DFT results

With PET-OMat-S (machine-learned potential), we obtain for trigonal ordered Mg0.5Zn1.5RhSi (space group No. 156) a bulk modulus of 116 GPa. Calculations on tetragonal Mg2ScZn (space group No. 139) with PET-OMat-S (machine-learned potential) yield a bulk modulus of 49 GPa. Calculations on orthorhombic NiAg (space group No. 51) with r²SCAN (remark: doubtful) yield a bulk modulus of 138 GPa. With EAM (force field), we obtain for FeCo4Ni2Pd (space group Pm) a bulk modulus of 163 GPa.